Calculated properties

| Formula | Symmetry | Case | Functional | Result |
|---|---|---|---|---|
| Sr4AuZn3 | Pmm2 | - | r2SCAN | density of states within about 0.2 eV of the Fermi level 0.744 states/eV per atom |
| RuCoNiSi6 | Imm2, #44 | at 9 GPa | r2SCAN | density of states within about 0.2 eV of the Fermi level 0.293 states/eV per atom |
| Sc6O | P-31m, #162 | -3.6% biaxial strain in the (0001) plane, other dimensions held | PBEsol | density of states within about 0.2 eV of the Fermi level 1.452 states/eV per atom; energy relative to the unstrained cell 32.71 meV/atom; mean in-plane stress, positive in tension -7.551 GPa |
| NbO | P4/nmm | - | r2SCAN+rVV10 | density of states within about 0.2 eV of the Fermi level 0.700 states/eV per atom; mean Fermi velocity 3.389 10⁵ m/s |
| ordered Sn2Ge0.5Si0.5C | Pm, #6 | - | r2SCAN | density of states within about 0.2 eV of the Fermi level 0.188 states/eV per atom |
| Cu2SbSn | Cmmm | - | LDA (VWN) | density of states within about 0.2 eV of the Fermi level 0.391 states/eV per atom; mean Fermi velocity 10.19 10⁵ m/s |
| TiNb6In | Amm2, #38 | - | SCAN+rVV10 | density of states within about 0.2 eV of the Fermi level 0.913 states/eV per atom |
| BiSbP2Te6 | Cm | -4.5% biaxial strain in the (100) plane | PBEsol+D3(BJ) | density of states within about 0.2 eV of the Fermi level 0.059 states/eV per atom |